According to PBEsol ΔSCF on r2SCAN+rVV10 geometries, a surface W atom (bonded to 10 W, and to F of the adsorbate; 0.1 Å above the adsorbate-free surface's top heavy atom; one of 3 alike) beside intact adsorbed WF6 on adsorbate-free W(110) (adsorbed at an areal density of 0.88/nm²) (remark: its lab check passed, but had no case like this; at best metastable, as a reacted form is lower) has a binding energy of the W 4f7/2 photoemission line (zero at the Fermi level, calibrated using one measured line) of 31.52 eV and a W 4f7/2 relative binding energy (substrate line set to zero) of 0.13 eV.